Computed values

A substitutional aluminum impurity at the indium site (4-fold site) in triclinic diindium tritelluride (In2Te3) in #1 (1 in 14) was studied in DD-RSH-CAM (remark: doubtful: the cells may differ in a second way, such as a distortion that only some of them made, so their differences needn't come from the stated change), where its calculated width of the largest electronic gap close to E_F equals 1.057 eV and its calculated highest occupied to lowest unoccupied eigenvalue gap equals 1.057 eV. In the lab, undoped In2Te3 (α, F-43m) shows a band gap of 1.03 eV (300 K, indirect, optical).

The (010) surface plane of orthorhombic GeSiCSn in #25 (13.2 Å film) was studied in r²SCAN, where its density of states within about 0.2 eV of the Fermi energy equals 0.193 states/eV per atom.

Within r²SCAN, the (11-20) surface plane of rhombohedral Ga4CuIr2Sr in #166 (4.2 Å film) (remark: doubtful) is found to have a density of states within about 0.2 eV of the Fermi energy of 0.427 states/eV per atom.

orthorhombic CuCo2NbTi in #26 was studied in r²SCAN (remark: doubtful: the cell and its end members may not have kept one structure), where its excess enthalpy over a mechanical mixture of P4/mbm Ti2Co2Cu and P4/mbm Nb2Co2Cu equals 5.788 meV atom⁻¹.

The (10-10) surface plane of hexagonal BiNaK2 in #194 (4.9 Å film) was studied in MS0, where its IP equals 1.83 eV.

tetragonal SnPt4 in #87 was studied in r²SCAN, where its ΔH_f equals -0.23 eV per atom.

Within HSE06, Sc3Pd2NiSn3 in P31m is found to have a density of states within about 0.4 eV of the Fermi energy of 0.250 states/eV per atom.

Within HSE06, a (110) film of TiMo2 (about 11 Å thick, with Nb for the outermost Ti) (remark: doubtful) is found to have a density of states within about 0.2 eV of the Fermi energy of 0.589 states/eV per atom.

Within r²SCAN+SOC, neutral copper on the iridium site in tetragonal Cu6AgIr in #123 (32-atom cell) is found to have a density of states within about 0.4 eV of the Fermi energy of 0.464 states/eV per atom.

Within BLYP, the (111) surface of YbPb3 in Pm-3m (5.6 Å film) is found to have a work function Φ of 3.22 eV.

A neutral vacancy on the potassium sublattice in scheelite-type potassium perrhenate (24-atom cell) was studied in PBEsol, where its total spin moment per cell equals 1 μB and its maximum atom-resolved spin moment equals 0.095 μB.

Within r²SCAN, the (010) surface plane of orthorhombic InPd2 in #62 (8.4 Å film) is found to have a calculated band-gap energy of 0.00 eV.

Within PBEsol, Zn substituting for In in Sc2InAlC in P4/mmm (25% Zn) is found to have a density of states within about 0.4 eV of the Fermi energy of 0.359 states/eV per atom.

A neutral vacancy on the fluorine sublattice (2-fold site) in tetragonal FeRb2F5 in #123 (32-atom cell) was studied in PBEsol (remark: not the ground state), where its total spin moment per cell equals 19 μB and its maximum atom-resolved spin moment equals 4.045 μB.

Within r²SCAN+SOC, a neutral Tl vacancy in TlPdF3 in Pm-3m (40-atom cell) is found to have a density of states within about 0.4 eV of the Fermi energy of 0.273 states/eV per atom.

Within GAM, trigonal MnNaCs2H6 in #164 is found to have a maximum atom-resolved spin moment of 3.808 μB.

monoclinic Ni5Pt6Mn in #10 was studied in PBEsol+SOC, where its density of states within about 0.4 eV of the Fermi energy equals 1.470 states/eV per atom, its maximum atom-resolved spin moment equals 3.181 μB and its maximum on-site orbital magnetic moment (absolute value) equals 0.088 μB.

Neutral aluminum on the boron site in monoclinic AlGa2BAs4 in #8 (48-atom cell) was studied in PBEsol, where its calculated width of the largest electronic gap close to E_F equals 0.631 eV and its calculated highest occupied to lowest unoccupied eigenvalue gap equals 0.631 eV.

trigonal InCdRbI6 in #149 was studied in HSE06, where its volume equals 46.8 Å^3/atom.

Within BEEF-vdW, a two-dimensional structure of tetragonal BiYO2I2 in #99 (2 layers) (remark: doubtful) is found to have an IP of 6.50 eV.

Within r²SCAN, a neutral Al vacancy (site 1 of 5) in InAl5N4P2 in Cm (36-atom cell, from the pure elements) (remark: doubtful) is found to have a defect formation energy of 1.37 eV.

Within BEEF-vdW, As4Se3SBr4 in Cm is found to have a volume of 29.6 Å^3/atom.

The (111) surface of Mg6Si2N in Fm-3m (9.8 Å film) was studied in r²SCAN, where its IP equals 4.04 eV.

Within r²SCAN, a substitutional bismuth impurity at the selenium site in orthorhombic Cd2MgS2Se in #44 (1 in 5) is found to have a calculated width of the largest electronic gap close to E_F of 0.542 eV and a calculated highest occupied to lowest unoccupied eigenvalue gap of 0.542 eV.

Within r²SCAN, a neutral vacancy on the nickel sublattice in cubic Ni3CaO4 in #223 (32-atom cell) is found to have a mean outward relaxation of the nearest neighbours around the defect of 0.150 Å and a maximum host-atom displacement of 0.150 Å.

A substitutional sulfur impurity at the oxygen site in double perovskite ScBa2SbO6 (1 in 24) was studied in r²SCAN+D3(BJ)-ATM, where its substitution energy E_sub equals 4.19 eV.

A substitutional phosphorus impurity at the sulfur site in a sheet of MoSSe (1 in 12) was studied in r²SCAN (remark: doubtful), where its E_vac − E_CBM equals 5.69 eV.

Within optB88-vdW, the (010) surface plane of monoclinic Zn7Ir3 in #12 (7.7 Å film) is found to have a work function Φ of 4.74 eV.

cubic AlZnAgSc in #216 was studied in HSE06, where its calculated band-gap energy equals 0.00 eV.

A substitutional arsenic impurity at the tin site in tetragonal Sn2Rh in #140 (6.25% As) was studied in PBEsol, where its density of states within about 0.4 eV of the Fermi energy equals 0.394 states/eV per atom.

Within r²SCAN, the (110) surface plane of tetragonal Sc5Sb4S in #139 (11.4 Å film) is found to have an average nearest-neighbour interatomic distance of 2.765 Å, a film thickness measured between the outermost atomic centers of 9.136 Å and a minimum distance between any two atoms of 2.532 Å.

Within HSE06, a substitutional mercury impurity at the indium site in monoclinic ordered In0.25Ga0.5Al0.25P in #6 (1 in 4) is found to have a calculated width of the largest electronic gap close to E_F of 1.679 eV and a calculated highest occupied to lowest unoccupied eigenvalue gap of 0.000 eV.